DFT results

With rev-vdW-DF2, we obtain for the bond-breaking step RhCl(PF₃)₂* → Rh(PF₃)₂* + chlorine adatom on rhodium (111) with a preadsorbed NH density of 3.8 nm⁻² (lateral cell area: 1.57 nm²) (remark: this method missed its lab check on clean surfaces' barriers) a transition-state energy relative to the gas-phase reactant of -2.90 eV and a change in apparent activation energy relative to the clean surface, both measured from the gas phase of 0.35 eV.
Calculations on the bond-breaking step MoOCl₄* → MoCl₄* + O* on chlorine-precovered molybdenum (110), 8.0 Cl nm⁻² (lateral cell area: 1.12 nm²) with rev-vdW-DF2 (remark: this method missed its lab check on clean surfaces' barriers; the layer rearranges into a higher form than its reference, and a lower one may exist; any barrier to entering the layer is left out) yield a transition-state energy relative to the gas-phase reactant of -0.87 eV.
Calculations on CH₃OH(ads) → CH₂OH(ads) + H(ads) on Ru(101̄5) at a PhEt precoverage of 1.8 nm⁻² (1.69 nm² cell, PhEt: ethylbenzene) with r2SCAN+rVV10//rev-vdW-DF2 (remark: the same calculation in rev-vdW-DF2 missed its lab check on clean surfaces' barriers; any barrier to entering the layer is left out) yield a transition-state energy relative to the gas-phase reactant of -0.31 eV.